crystal & symmetry & functional & result \\
\hline
Sc$_{3}$MgO & Pmmm & r2SCAN & plasma frequency 3.14 eV; rms Fermi velocity 3.30 ×10⁵ m/s; resistivity times mean free path 17.9 ×10⁻¹⁶ Ω m²; lowest plasma frequency 2.33 eV; highest plasma frequency 4.07 eV; resistivity times mean free path along best axis 11.5 ×10⁻¹⁶ Ω m² \\
CuAu$_{14}$Sb & Amm2 & r2SCAN & plasma frequency 5.62 eV; rms Fermi velocity 8.43 ×10⁵ m/s; resistivity times mean free path 14.0 ×10⁻¹⁶ Ω m²; lowest plasma frequency 5.55 eV; highest plasma frequency 5.68 eV; resistivity times mean free path along best axis 13.3 ×10⁻¹⁶ Ω m² \\
Rh$_{5}$Zn$_{2}$GeB$_{2}$ & P4/mbm & r2SCAN & plasma frequency 2.81 eV; rms Fermi velocity 4.07 ×10⁵ m/s; resistivity times mean free path 29.6 ×10⁻¹⁶ Ω m²; lowest plasma frequency 2.42 eV; highest plasma frequency 3.47 eV; resistivity times mean free path along best axis 21.8 ×10⁻¹⁶ Ω m² \\
MgCo$_{2}$Sn$_{4}$ & R$\bar{3}$m & r2SCAN & plasma frequency 4.62 eV; rms Fermi velocity 5.79 ×10⁵ m/s; resistivity times mean free path 13.6 ×10⁻¹⁶ Ω m²; lowest plasma frequency 2.41 eV; highest plasma frequency 5.39 eV; resistivity times mean free path along best axis 10.1 ×10⁻¹⁶ Ω m² \\
SrIn$_{2}$Al$_{2}$ & I4/mmm & r2SCAN & plasma frequency 4.36 eV; rms Fermi velocity 9.83 ×10⁵ m/s; resistivity times mean free path 27.1 ×10⁻¹⁶ Ω m²; lowest plasma frequency 2.67 eV; highest plasma frequency 5.00 eV; resistivity times mean free path along best axis 21.3 ×10⁻¹⁶ Ω m² \\
HfFe$_{4}$Ag & F$\bar{4}$3m & r2SCAN & plasma frequency 3.52 eV; rms Fermi velocity 4.72 ×10⁵ m/s; resistivity times mean free path 21.3 ×10⁻¹⁶ Ω m²; spin polarisation of current 68 % \\
Y$_{2}$AlSi$_{3}$ & Fmmm & r2SCAN & plasma frequency 4.78 eV; rms Fermi velocity 5.82 ×10⁵ m/s; resistivity times mean free path 13.2 ×10⁻¹⁶ Ω m²; lowest plasma frequency 3.94 eV; highest plasma frequency 5.33 eV; resistivity times mean free path along best axis 11.0 ×10⁻¹⁶ Ω m² \\
Ag2In8Sn & P-1 & r2SCAN & plasma frequency 6.02 eV; rms Fermi velocity 9.15 ×10⁵ m/s; resistivity times mean free path 13.3 ×10⁻¹⁶ Ω m²; lowest plasma frequency 5.22 eV; highest plasma frequency 6.83 eV; resistivity times mean free path along best axis 11.2 ×10⁻¹⁶ Ω m² \\